Computed values

SevenNet-l3i5 (machine-learned potential) gives cubic Pb3SrO4 [#221] an average volume per atom of 17.9 A^3/atom.
Tersoff (force field) gives Si3C [P-4m2] (+1.6% biaxial strain in the (001) plane) (remark: doubtful: it relaxed to a cell whose proportions differ from the given one's by over 8%) an average volume per atom of 14.5 A^3/atom.